Relaxed structures from a DFT study of interstitial H near the interface of Al2O3 on cation-terminated In0.5Ga0.5As(001)

They can include metastable forms and reference structures, such as a clean host or a free molecule. Learned potentials proposed many of the starting structures, and made any amorphous part.

A periodic cell (Al116As96Ga56H5In56O196, net moment 1 μB), relaxed in HSE06:
525
Lattice="11.849 11.7451 0 -11.849 11.7451 0 0.4268 0.5867 31.418" pbc="T T T"
In -5.333 5.635 0.025
In -5.333 17.382 0.025
Ga -2.762 3.129 0.081
O -3.985 10.575 0.126
O 7.864 10.575 0.126
In -11.348 11.847 0.074
In 0.503 11.847 0.076
Ga -2.762 14.875 0.08
Ga 2.672 3.311 0.237
Ga 2.674 15.056 0.237
In -0.425 6.607 0.272
In -0.426 18.353 0.272
In -5.706 11.794 0.461
In 6.143 11.794 0.46
Ga -8.919 9.163 0.844
Ga 2.931 9.163 0.846
Ga -2.881 9.264 0.837
Ga 8.968 9.264 0.838
As 4.401 4.743 1.522
As 4.401 16.488 1.523
As -1.585 4.709 1.655
As -4.193 13.544 1.658
As 7.655 13.543 1.658
As -1.584 16.454 1.654
As -4.308 7.452 1.757
As 1.556 7.466 1.823
As -10.149 13.41 1.829
As 1.702 13.41 1.83
As -4.308 19.197 1.758
As 1.556 19.211 1.822
As -1.294 10.767 1.873
As 10.554 10.767 1.873
As -7.41 10.623 2.014
As 4.44 10.623 2.015
In 0.06 3.217 3.11
In -5.907 15.009 3.074
In 0.06 14.962 3.11
In 5.942 15.009 3.075
Ga 3.117 6.083 3.195
Ga -2.814 12.103 3.226
Ga 9.035 12.102 3.226
Ga 3.116 17.829 3.195
Ga -2.943 6.069 3.255
In -5.833 8.959 3.283
In 6.016 8.959 3.284
In 0.095 9.113 3.306
Ga -2.943 17.814 3.255
In 0.095 20.858 3.306
Ga -8.826 12.09 3.404
Ga 3.024 12.09 3.405
As 1.699 4.627 4.631
As -4.2 10.531 4.628
As 7.649 10.531 4.629
As 1.699 16.372 4.631
As -1.52 1.84 4.71
As -4.312 4.619 4.695
As -7.495 7.595 4.735
As -1.53 7.577 4.679
As 4.355 7.595 4.735
As -7.368 13.549 4.719
As 4.481 13.549 4.721
As -1.52 13.585 4.71
As -4.312 16.364 4.695
As -1.53 19.322 4.679
As -10.153 10.539 4.792
As 1.696 10.539 4.793
In 0.115 6.124 6.111
Ga -2.873 9.074 6.144
Ga 8.976 9.074 6.144
In -5.796 11.991 6.127
In 6.053 11.991 6.128
In 0.115 17.87 6.112
In 0.057 0.311 6.154
Ga -2.907 3.223 6.193
Ga 3.054 3.219 6.167
In -5.854 6.133 6.164
In 5.995 6.133 6.163
Ga -8.805 9.08 6.238
Ga 3.044 9.079 6.238
In 0.056 12.056 6.154
Ga -2.907 14.968 6.193
Ga 3.054 14.965 6.167
As 1.682 1.749 7.629
As -1.502 4.692 7.617
As 4.405 4.681 7.644
As -4.254 7.62 7.619
As 1.664 7.592 7.647
As 7.595 7.62 7.619
As -7.407 10.564 7.639
As -1.52 10.555 7.614
As 4.442 10.563 7.639
As 10.329 10.555 7.615
As -4.244 13.465 7.646
As 1.682 13.494 7.629
As 7.605 13.464 7.647
As -1.502 16.437 7.617
As 4.405 16.426 7.644
As 1.664 19.337 7.647
In 0.077 3.211 9.098
Ga 3.045 6.139 9.107
Ga -2.866 6.16 9.08
In -5.84 9.079 9.111
In 0.06 9.081 9.086
In 6.009 9.079 9.111
Ga -8.798 12.025 9.094
Ga -2.871 12.004 9.111
Ga 3.051 12.025 9.094
Ga 8.978 12.004 9.111
In -5.841 14.953 9.098
In 0.077 14.956 9.098
In 6.008 14.953 9.098
Ga -2.866 17.905 9.08
Ga 3.045 17.884 9.107
In 0.06 20.826 9.087
As -4.232 4.695 10.549
As -10.191 10.554 10.543
As 1.658 10.554 10.543
As -4.232 16.44 10.549
As 1.659 4.699 10.567
As -1.507 7.602 10.577
As 4.423 7.586 10.574
As -4.237 10.534 10.579
As 7.612 10.534 10.578
As -7.439 13.496 10.568
As -1.5 13.474 10.578
As 4.41 13.496 10.568
As 10.349 13.474 10.578
As 1.659 16.444 10.567
As -1.507 19.347 10.577
As 4.423 19.332 10.574
Ga -2.86 3.236 12.015
Ga 3.031 3.234 12.006
Ga -2.887 9.046 12.041
Ga 8.961 9.046 12.041
Ga 3.006 9.051 11.976
In -5.804 12.053 12.021
In 6.045 12.053 12.021
Ga -2.86 14.982 12.015
Ga 3.031 14.979 12.005
Ga 3.006 20.796 11.977
In 6.048 6.15 12.067
In -5.801 6.15 12.067
In 0.091 6.155 12.079
In 0.089 12.005 12.066
In 11.938 12.006 12.066
In 0.091 17.901 12.079
As -7.452 10.521 13.362
As 4.397 10.521 13.362
As 1.653 1.818 13.488
As -1.487 4.658 13.542
As 4.419 4.668 13.487
As -1.53 10.501 13.499
As 10.318 10.501 13.499
As -4.225 13.558 13.488
As 1.653 13.563 13.487
As 7.624 13.557 13.488
As -1.487 16.403 13.542
As 4.419 16.412 13.486
As -4.199 7.586 13.581
As 1.665 7.649 13.552
As -4.199 19.331 13.58
As 1.665 19.394 13.552
Ga -8.774 12.024 14.768
Ga 3.075 12.024 14.768
Ga 3.057 6.128 14.943
In -5.862 9.147 14.885
In 5.987 9.147 14.885
Ga -2.861 12.046 14.899
Ga 8.987 12.046 14.899
Ga 3.056 17.872 14.942
In -5.875 14.952 14.998
In 5.975 14.952 14.997
In 0.085 3.233 15.089
Ga -2.825 6.073 15.075
In -0.037 9.009 15.055
In 0.086 14.978 15.089
Ga -2.826 17.818 15.075
In -0.038 20.754 15.054
As -10.254 10.714 16.223
As 1.596 10.713 16.224
As -4.4 10.771 16.31
As 7.448 10.77 16.309
As -7.329 13.233 16.336
As 4.52 13.233 16.336
As 4.505 7.579 16.379
As 4.506 19.322 16.377
As 1.764 4.71 16.492
As -1.477 13.358 16.487
As 10.371 13.358 16.487
As -4.209 16.295 16.529
As 7.64 16.294 16.529
As 1.764 16.455 16.492
As -1.451 7.453 16.677
As -1.453 19.198 16.676
Ga 2.902 9.063 17.414
Ga 2.901 20.806 17.41
Ga -3.088 9.117 17.495
Ga 8.76 9.117 17.496
Ga -8.769 14.662 17.64
Ga 3.081 14.663 17.638
In -5.433 6.454 17.797
In 6.415 6.455 17.798
In 0.415 0.517 18.012
In 0.416 12.262 18.012
Ga -2.977 14.577 18.009
Ga 8.871 14.576 18.01
O 1.539 8.008 18.164
O 1.537 19.752 18.162
In 0.5 6.2 18.305
In -5.751 12.147 18.285
In 6.098 12.147 18.285
In 0.497 17.945 18.303
O -4.464 8.167 18.388
O 7.386 8.166 18.391
O 1.629 2.134 18.592
O 1.631 13.879 18.59
O -3.991 13.245 18.931
O 7.855 13.246 18.932
H -2.212 3.722 19.029
O -7.501 15.085 18.953
O 4.348 15.084 18.953
H -2.211 15.468 19.028
O -9.003 10.019 19.089
O 2.844 10.023 19.093
O -3.076 10.161 19.12
O 8.772 10.162 19.118
O 3.393 6.024 19.521
O 3.395 17.771 19.519
Al 1.384 8.992 19.597
O -7.483 12.454 19.6
O 4.367 12.454 19.603
Al 1.384 20.737 19.595
O -6.093 10.264 19.674
O 5.757 10.264 19.675
O 0.744 4.634 19.765
Al 4.599 4.842 19.798
Al -4.606 9.301 19.756
Al 7.244 9.301 19.759
O 0.744 16.379 19.762
Al 4.6 16.588 19.797
O -5.763 17.582 19.788
O 6.088 17.581 19.786
O -0.308 9.353 19.854
O -0.182 11.78 19.931
O 11.663 11.781 19.931
O -0.307 21.099 19.854
Al 1.18 2.969 20.078
Al -1.631 10.644 20.127
Al 10.216 10.643 20.127
Al -7.782 10.797 20.144
Al 4.071 10.796 20.147
Al 1.181 14.715 20.076
O -0.032 6.968 20.467
O -0.037 18.711 20.464
Al -7.441 13.999 20.582
Al 4.407 14 20.582
O -0.351 2.51 20.828
Al -3.804 13.229 20.753
Al 8.043 13.229 20.753
O -0.348 14.254 20.827
O -5.542 13.959 20.902
O 6.307 13.961 20.905
Al 3.128 6.816 21.002
O 2.302 8.326 20.953
Al 3.128 18.561 21.001
O 2.299 20.069 20.951
O 2.631 2.94 21.094
O -2.242 12.24 21.114
O 9.603 12.239 21.115
O 2.631 14.686 21.092
Al 0.487 5.523 21.247
O -4.617 8.208 21.188
O 7.224 8.212 21.193
Al 0.487 17.268 21.245
Al -0.804 8.349 21.34
Al -0.808 20.091 21.337
Al -5.617 6.714 21.354
Al 6.23 6.714 21.356
O -2.225 9.54 21.406
O -7.063 15.773 21.382
O 4.786 15.775 21.381
O -2.228 21.281 21.402
O -3.244 14.847 21.502
O 8.602 14.847 21.502
Al -0.39 12.591 21.619
Al 11.455 12.592 21.619
O -8.653 10.638 21.782
O 3.225 10.63 21.798
Al -1.52 3.29 21.948
O -4.462 11.943 21.928
O 7.381 11.941 21.927
Al -1.517 15.034 21.948
Al -5.105 15.436 21.912
Al 6.746 15.438 21.913
O 2.151 5.667 21.994
O 4.585 6.931 21.984
O 2.151 17.412 21.991
O 4.586 18.677 21.982
O -0.858 4.916 22.235
O -7.506 12.943 22.173
O 4.342 12.948 22.174
O -0.856 16.66 22.234
Al 3.1 4.09 22.438
O -10.573 12.682 22.385
O 1.282 12.677 22.384
Al 3.101 15.836 22.437
O -4.883 17.187 22.353
O 6.966 17.189 22.354
O -1.916 7.397 22.47
Al -3.317 8.555 22.489
O 0.378 9.048 22.527
Al 2.194 9.257 22.469
O -1.919 19.139 22.468
Al -3.32 20.298 22.489
O 0.372 20.79 22.527
Al 2.186 21.002 22.465
Al -5.827 12.837 22.615
Al 6.022 12.844 22.613
Al -2.825 11.497 22.802
Al 9.018 11.497 22.802
Al -8.948 12.12 22.812
Al 2.907 12.117 22.816
H -6.294 9.826 22.869
O -0.942 11.438 23.009
O 10.903 11.438 23.008
O -0.81 2.332 23.261
O -0.804 14.076 23.26
O -5.285 14.441 23.357
O 6.564 14.444 23.36
Al -1.536 6.037 23.492
Al -1.534 17.781 23.49
O 1.638 3.752 23.609
O 2.92 8.105 23.628
O 1.642 15.496 23.61
O 2.917 19.85 23.624
O 4.188 4.762 23.696
O -3.261 9.966 23.658
O 8.586 9.963 23.657
O 4.19 16.51 23.696
Al 1.063 2.069 23.786
Al 3.841 6.566 23.8
O -4.211 7.694 23.83
Al -0.005 10.225 23.809
Al 1.068 13.812 23.786
Al 3.843 18.314 23.8
O -4.213 19.436 23.83
Al -0.009 21.97 23.808
Al -4.537 5.994 24.04
O -2.961 12.904 23.955
O 8.883 12.903 23.956
Al -4.533 17.734 24.038
O 1.827 10.331 24.062
O 1.823 22.076 24.059
O -2.865 5.186 24.245
O -2.863 16.928 24.243
O -0.064 6.364 24.442
O -5.632 12.212 24.385
O 6.211 12.212 24.381
O -9.021 13.034 24.356
O 2.83 13.032 24.358
O -0.063 18.108 24.441
Al -4.466 13.521 24.591
Al 7.378 13.52 24.594
Al 1.216 5.113 24.726
O 5.308 6.816 24.737
Al 1.218 16.858 24.725
O 5.311 18.567 24.735
Al -1.505 13.44 24.915
Al 10.341 13.44 24.915
Al -3.636 8.948 25.091
Al 8.209 8.946 25.088
Al 2.433 8.979 25.088
Al 2.433 20.725 25.085
O 0.27 1.465 25.235
O 2.661 5.946 25.248
O -0.79 9.565 25.234
O 0.273 13.21 25.235
Al -6.782 16.42 25.243
Al 5.067 16.414 25.242
O -5.02 16.54 25.242
O 6.827 16.541 25.243
O 2.662 17.692 25.247
O -0.792 21.309 25.234
O -5.457 9.557 25.407
O 6.387 9.556 25.396
O -2.341 7.574 25.55
O -2.341 19.318 25.548
Al -3.286 4.152 25.718
Al -0.415 7.776 25.702
Al -3.284 15.896 25.719
Al -0.415 19.521 25.7
O -1.582 3.372 25.798
O -1.58 15.117 25.798
Al -6.421 8.169 25.895
Al 5.428 8.168 25.891
Al -5.729 11.241 25.869
Al 6.118 11.238 25.864
Al -8.124 13.224 25.88
Al 3.726 13.222 25.882
O -3.977 14.27 26.049
O 7.87 14.271 26.05
O -7.203 14.794 25.966
O 4.647 14.79 25.966
O 1.277 8.319 26.207
O 3.758 8.765 26.208
O 1.278 20.064 26.205
O 3.758 20.513 26.205
O 1.061 4.317 26.309
O -2.065 12.258 26.293
O 9.782 12.258 26.292
O 1.064 16.063 26.309
O -7.231 11.834 26.545
O 4.616 11.829 26.545
O -3.218 9.71 26.683
O 8.627 9.709 26.68
Al -1.528 10.517 26.692
Al 10.319 10.516 26.691
Al 0.771 1.06 26.837
Al 0.773 12.805 26.838
O 4.553 5.376 26.904
O 4.554 17.119 26.902
Al 2.645 5.118 27.013
Al 2.646 16.863 27.013
Al -0.397 3.674 27.096
O -0.684 6.578 27.053
Al -2.447 6.665 27.053
O -5.251 7.482 27.084
O 6.596 7.484 27.084
O 0.281 11.187 27.059
O -9.424 13.243 27.12
O 2.426 13.242 27.121
Al -0.394 15.419 27.096
O -0.683 18.324 27.052
Al -2.446 18.41 27.052
O 0.279 22.933 27.058
O -4.864 12.066 27.223
O 6.984 12.064 27.217
O -3.115 5.064 27.255
O -3.114 16.81 27.255
Al 8.49 13.049 27.38
Al -3.357 13.051 27.382
Al 2.633 8.104 27.588
Al 2.632 19.851 27.585
Al -6.977 15.429 27.732
Al 4.873 15.427 27.732
O -0.265 2.076 27.876
O -0.263 13.821 27.877
O 1.948 6.465 27.978
Al -4.186 8.853 28.024
Al 7.661 8.853 28.023
O 1.949 18.211 27.977
Al 5.618 6.349 28.126
Al 5.619 18.091 28.125
O 3.122 3.824 28.204
O -0.992 9.464 28.205
O 3.124 15.569 28.204
O -0.995 21.21 28.204
Al 0.29 6.215 28.445
O 4.193 7.576 28.401
O -5.753 9.711 28.445
O 6.094 9.715 28.444
Al -6.405 12.142 28.356
Al 5.444 12.137 28.354
Al 0.29 17.961 28.444
O 4.194 19.321 28.396
O -2.959 7.48 28.462
O -6.916 13.863 28.474
O 4.934 13.86 28.472
O -3.088 14.442 28.527
O 8.764 14.44 28.527
O -5.577 16.384 28.477
O 6.273 16.381 28.476
O -2.96 19.225 28.461
Al 0.404 10.415 28.605
Al 0.402 22.161 28.605
O -0.071 4.505 28.688
O 1.998 9.537 28.676
Al -3.839 15.991 28.721
Al 8.011 15.989 28.721
O -0.069 16.25 28.688
O 1.997 21.283 28.674
O 9.264 12.088 28.848
Al -8.745 13.715 28.753
Al 3.105 13.714 28.754
O -2.583 12.091 28.85
O -8.107 11.918 29.14
O 3.742 11.916 29.141
Al -1.213 13.126 29.243
Al 10.632 13.127 29.241
Al -1.83 8.488 29.449
Al -6.627 8.572 29.421
Al 5.222 8.574 29.423
Al -1.831 20.232 29.448
O -3.371 9.529 29.495
O 8.476 9.527 29.495
O -0.376 7.2 29.677
Al -8.791 10.486 29.75
O -0.045 11.76 29.724
O -0.377 18.945 29.676
O -0.048 23.506 29.723
O -5.657 7.115 29.754
O 6.196 7.119 29.754
Al 3.059 10.485 29.752
Al -3.762 11.176 29.779
Al 8.087 11.175 29.779
O -5.316 12.045 29.838
O 6.534 12.045 29.836
O 1.74 2.134 29.915
O 1.741 13.879 29.915
Al 0.655 3.536 30.02
Al 0.657 15.282 30.02
O -3.533 4.759 30.444
O -3.533 16.506 30.444
O -0.947 2.678 30.557
O -7.645 9.387 30.573
O 4.206 9.388 30.576
O -0.946 14.424 30.557
H -7.703 14.998 30.687
H 4.149 14.998 30.687
O 1.5 4.642 31.074
O 1.502 16.387 31.075
O -1.398 8.791 31.18
O -9.679 10.781 31.236
O 2.17 10.781 31.238
O -1.399 20.537 31.179
